DFT results

When neutral v_Cu (site 3 of 3) in Ca2 Cu4 Ga1 Si3 (P-4m2, tetragonal) (30-atom cell, from the pure elements) is calculated with mBEEF (remark: doubtful: it includes the strain energy of another functional's geometry), the formation energy is 0.98 eV. When neutral H_i in Ga1 N4 Sc1 Y2 (C2/m, monoclinic) (32-atom cell, from the pure elements) is calculated with MACE-MPA-0+D3(BJ) (machine-learned potential), the formation energy is -0.08 eV. When neutral v_Mg (next to 4 Au, 6 Mg and 4 Zn) in Au2 Mg3 Zn1 (P4/mmm, tetragonal) (24-atom cell) is calculated with PBEsol, the density of states within about 0.4 eV of the Fermi level is 0.281 states/eV per atom. We ran vdW-DF on Fe_Ni in Al10 Mo1 Ni1 (R-3, rhombohedral) (1 in 4) and found that its density of states within about 0.4 eV of the Fermi level is 0.488 states/eV per atom.